- TiV3Al2C2 [P3m1], Ge substituting for Al (next to 6 Al and 6 V), 1 in 8: LDA density of states within about 0.4 eV of the Fermi level 0.528 states/eV per atom
- Fe2CoNi [P4/mmm], (110) surface, 4.1 Å film: AM05 (remark: doubtful: it includes the strain energy of another functional's geometry) surface energy 2.60 J/m2